Calculations on Al(iPr-amd) adsorbed on Al-terminated Ni2Al3(10-11) (iPr-amd: N,N'-diisopropylacetamidinate) with rev-vdW-DF2 yield a longest C-N bond length within the adsorbate of 1.55 Å.